crystal & space group & system & method & remark & result \\
\hline
monoclinic Hf$_3$VO$_8$ & C2/m & - & r²SCAN & - & max. atomic spin moment m$_s$ 0.883 μB \\
orthorhombic Y$_2$IrNi & Amm2 & (010) surface plane, 11.6 Å thick film & HSE12 & doubtful: it includes the strain energy of another functional's geometry & γ$_{surf}$ 1.4 J/m^2 \\
stannite-type CZGS & - & Se$_{\mathrm{Cu}}$ defect, 1 in every 8 substituted & LDA & doubtful & total spin moment m$_s$ of the cell 0.326 μB; max. atomic spin moment m$_s$ 0.096 μB \\
monoclinic In$_3$GaAl$_2$N$_6$ & C2 & (100) surface plane, 14.9 Å thick film & rev-vdW-DF2 & - & E$_{vac}$ − E$_{CBM}$ 4.6 eV \\